First-principles data

rock-salt BaSe (space group Fm-3m), (110) surface, 9.4 Å film; DFT (PBE); electron affinity 2.01 eV; vs measured: BaSe (cubic, Fm-3m): electron affinity = 0.95 eV (298 K)
Fe<sub>2</sub>GaN<sub>3</sub> (iron gallium nitride) (space group Imm2); RPBE; computed band gap 0.00 eV
SnReS<sub>3</sub>Se (space group P3m1); vdW-DF-cx; density of states within about 0.4 eV of the Fermi level 0.453 states/eV per atom
zinc-blende aluminum arsenide (space group F-43m), (110) surface plane, 4.1 Å film; DFT (PBE); surface energy 0.57 J/m2